Simulation summary

compound & symmetry & case & method & remark & highest optical phonon frequency at Γ [1/cm] \\
\hline
Ti$_2$Bi & I4/mmm & (100) biaxial strain, ε$_∥$ = +3%, ε$_⊥$ = 0 & GGA-PBEsol & without LO-TO splitting & 257 \\
Mg5SSe4 & Immm & - & GGA-PBEsol & without LO-TO splitting & 312 \\
PtZnSi & F$\bar{4}$3m & - & GGA-PBEsol & without LO-TO splitting & 242 \\
1T-TaSe2 & P-3m1 & +0.8% uniaxial strain along [11-20] & HSE06+D3(BJ) & without LO-TO splitting & 287 \\